DFT results

Within r2SCAN, Y7Ge [P21/c] (no spin) is found to have a density ρ of 4.59 g/cm³, an E$_{coh}$ of 4.31 eV per atom and a density of states at the Fermi level of 1.755 per eV per atom. Within G₀W₀@HSE06, F4 N2 Ni1 O2 [C2/m, no. 12] (start: HSE06) is found to have an E$_{g}$ (G0W0/HSE06) of 3.75 eV, a minimum spin-conserving direct band gap (HSE06+G0W0) of 3.81 eV and a valence band edge spin splitting (HSE06+G0W0) of 0.69 eV. Cd1 Pb1 Sr1 [P6$_{3}$mc, no. 186] was studied in r2SCAN, where its calculated E$_{g}$ equals 0.00 eV. As4 Cu3 W1 [Cm, no. 8] was studied in r²SCAN+rVV10, where its volume equals 16.3 Å³/atom. Within r2SCAN, the (11$\bar{2}$) surface plane of Ba3 Fe2 O8 [C2/m, no. 12] is found to have a specific surface energy of 0.53 J/m^2. Within HSE06, Al1 Cd1 Sb1 Se1 [Pca2$_{1}$, no. 29] is found to have a calculated direct band gap of 1.67 eV. I11 Mn2 Rb7 [C2, no. 5] was studied in r²SCAN+U+rVV10, where its formation energy from the elements equals -1.42 eV per atom. ZrTaMn3Ni [R3m] was studied in r2SCAN, where its shear modulus G equals 101 GPa and its Young's modulus (Y) equals 242 GPa.